Simulation summary

When amorphous Ru54Si36O10 (melt-quenched) is calculated with PBEsol (remark: its elements have begun to separate, so it may depend on the cell's size; a learned potential made the glass), the ρ is 8.38 g cm⁻³. We ran PBEsol on randomly placed Ni atoms on Mo sites in Mo (space group Im-3m) (3.0 per 100 lattice sites) and found that its mass density is 10.4 g cm⁻³ and its (V − V_perfect)/V_perfect at equal number of lattice sites (uncertainty ≥ 0.5 pp) is -0.8 %. We ran r²SCAN+rVV10 on polar orthorhombic (Pca21) Hf0.5Zr0.5O2 with Gd on 6.25% of the cation sites, Ti on 3.12% of the cation sites and compensating vacancies on 1.56% of the O sites (stress-free, one quasi-random Zr15Hf14Gd2TiO63 cell) and found that its ρ is 8.019 g cm⁻³ and its effective polar optical phonon frequency is 291 1/cm. We ran PBEsol on W45Si30N25 as a non-crystalline solid (melt-quenched) (remark: its elements have begun to separate, so it may depend on the cell's size; a learned potential made the glass) and found that its ρ is 11.9 g cm⁻³. When (La,Y):Hf0.5Zr0.5O2, tetragonal P42/nmc, 6.25% La plus 6.25% Y cation-site substitution with compensating vacancies on 3.12% of O sites (stress-free, one quasi-random Hf14Zr14La2Y2O62 cell) is calculated with r²SCAN+rVV10, the ρ is 7.973 g cm⁻³ and the effective polar optical phonon frequency is 220 1/cm. We ran r²SCAN+rVV10 on m-HfO2 (P21/c) with 6.25% Se on the anion sublattice (stress-free, Hf32O60Se4 cell) and found that its ρ is 10.089 g cm⁻³ and its effective polar optical phonon frequency is 311 1/cm. When wurtzite GaN containing 4.17 at.% iron relative to total cations (stress-free, one quasi-random Ga46Fe2N48 cell) is calculated with r²SCAN+rVV10, the ρ is 6.096 g cm⁻³, the ω_eff,⊥ of the polar phonons (⊥ c) is 554 1/cm and the effective IR-active phonon frequency for E ∥ c is 531 1/cm. We ran r²SCAN+rVV10 on HfO2 in the polar orthorhombic (Pca2₁) phase with anion-site C (3.12%) and compensating vacancies on 3.12% of the O sites (stress-free, Hf32C2O60 cell) and found that its ρ is 10.508 g cm⁻³ and its effective polar optical phonon frequency is 306 1/cm. When Hf randomly substituted for Sc in Al3Sc (space group Pm-3m, No. 221) (2.9 per 100 lattice sites, or 12% of the Sc sites) is calculated with PBEsol, the mass density is 3.48 g cm⁻³ and the (V − V_perfect)/V_perfect at equal number of lattice sites (uncertainty ≥ 0.5 pp) is -0.5 %. When Fe(C11H18NS)(C5H5)(s) (molecular crystal, space group P21/c, 4 formula units per primitive cell, an ordered model of a disordered crystal) is calculated with rev-vdW-DF2, the mass density is 1.409 g cm⁻³ and the unique-axis length is 7.698 Å. When Co50W50 as a non-crystalline solid (melt-quenched, begun with parallel moments) is calculated with PBEsol (remark: a learned potential made the glass), the ρ is 15.6 g cm⁻³. When polar orthorhombic (Pca21) Hf0.75Zr0.25O2 with Ge on 3.12% of the cation sites (stress-free, one quasi-random Hf23Zr8GeO64 cell) is calculated with r²SCAN+rVV10, the ρ is 9.253 g cm⁻³ and the effective polar optical phonon frequency is 307 1/cm. We ran PBEsol on Zn randomly substituted for Si in TiSi2 (space group Fddd, No. 70) (11.9 per 100 lattice sites, or 18% of the Si sites) and found that its mass density is 4.58 g cm⁻³ and its (V − V_perfect)/V_perfect at equal number of lattice sites (uncertainty ≥ 0.5 pp) is 2.8 %. We ran PBEsol on Ru54Si36N10 as a non-crystalline solid (melt-quenched) (remark: a learned potential made the glass) and found that its ρ is 8.51 g cm⁻³. When (Ge, Ce)-codoped t-ZrO2 (P42/nmc) with dopants on 6.25% and 6.25% of cation sites, respectively (stress-free, one quasi-random Zr28Ge2Ce2O64 cell) is calculated with r²SCAN+rVV10, the ρ is 6.175 g cm⁻³ and the effective polar optical phonon frequency is 264 1/cm. When I randomly substituted for Cu in Cu (space group Fm-3m, No. 225) (2.9 per 100 lattice sites) is calculated with PBEsol, the mass density is 9.22 g cm⁻³ and the (V − V_perfect)/V_perfect at equal number of lattice sites (uncertainty ≥ 0.5 pp) is 4.6 %. When solid Ru(C15H19)2 (C15H19 has SMILES CC(C)c1c[c-](C(C)C)c2ccccc12) (molecular crystal, space group P21/c, 4 formula units per primitive cell, hypothetical packing copied from the Fe analogue) is calculated with rev-vdW-DF2, the mass density is 1.393 g cm⁻³ and the unique-axis length is 9.876 Å.